Calculated properties

When CaFeGaO4 in Cmcm is calculated with r²SCAN+U, the electric field gradient (EFG) V_zz at calcium nuclei is 2.10 ×10²¹ V/m², the EFG asymmetry parameter η at the Ca site is 0.82, the abs(C_Q) for Ca is 2.07 MHz, the highest pure quadrupole resonance frequency of calcium is 0.411 MHz, the electric field gradient (EFG) V_zz at iron nuclei is -6.08 ×10²¹ V/m² and the EFG asymmetry parameter η at the Fe site is 0.96.

We ran DFT (r2SCAN) on PdCaSi2 in Immm, #71 and found that its real part of the dielectric function at 633 nm is 0.49 and its Im(ε) at 633 nm is 17.